Computed values

| Compound | Symmetry | Case | Method | κ_L along the highest-κ_L direction (BTE, HSE06, 300 K) [W/(m·K)] | Directionally averaged lattice thermal conductivity κ_L of the isotopically pure crystal at 300 K from the HSE06 phonon BTE [W/(m·K)] | HSE06-BTE ratio of four-phonon to total scattering for heat-conducting modes at T = 300 K [%] | Phonon mean-free-path at a normalised accumulated thermal conductivity of 0.5 at 300 K (Peierls–Boltzmann equation, HSE06) [nm] | a-axis lattice thermal conductivity at 300 K (BTE, HSE06) [W/(m·K)] | κ_ph,b (300 K, HSE06 BTE) [W/(m·K)] |
|---|---|---|---|---|---|---|---|---|---|
| AlBe4CuO6 | R-3m, no. 166 | temperature: 300 | HSE06 | 127.43 | 102.91 | 5.3 | 52.1 | 127.43 | 127.43 |
| Be2GeSiN4 | I-4, no. 82 | temperature: 300, grain: 1000 | HSE06 | 113.29 | 117.54 | 1.3 | 261.8 | 94.34 | 94.34 |
| BeB2O4 | Pc, no. 7 | temperature: 300 | HSE06 | 155.37 | 136.59 | 1.2 | 226.2 | 116.07 | 128.75 |
| TiMg6O8 | Fm-3m, no. 225 | temperature: 300 | HSE06 | 11.47 | 11.67 | 4.4 | 41.2 | 11.47 | 11.47 |